Crystal & Case & Functional & Remark & out-of-plane polar cation–anion displacement in cation layer 1 [Å] & out-of-plane polar cation–anion displacement in cation layer 2 [Å] & out-of-plane polar cation–anion displacement in cation layer 3 [Å] & out-of-plane polar cation–anion displacement in cation layer 4 [Å] & out-of-plane polar cation–anion displacement in cation layer 5 [Å] & out-of-plane polar cation–anion displacement in cation layer 6 [Å] \\
\hline
ferroelectric Pca2_1 ZrO$_{2}$(111) film sandwiched between Ru(0001) electrodes under short-circuit conditions & 6 cation planes thick, hcp Ru strained to fit the film, abrupt single-domain model, polarization counted from cubic fluorite, with 1/2 O added for each outermost cation at its top interface, polarized toward the top interface, planes counted from the interface that the polarization points away from & r²SCAN+rVV10 & not checked against measurements & 0.18 & 0.21 & 0.20 & 0.20 & 0.20 & 0.20 \\